Simulation summary

According to DFT-r2SCAN, HgZnSSe (#156) (+2% biaxial strain in the (0001) plane) (remark: without LO-TO splitting) has a highest-frequency Γ mode without LO–TO splitting of 267 cm^-1.

At the SevenNet-0 (machine-learned potential) level, BaHfAs2O8 (C2/m) (remark: without LO-TO splitting) shows a highest-frequency Γ mode without LO–TO splitting of 909 cm^-1.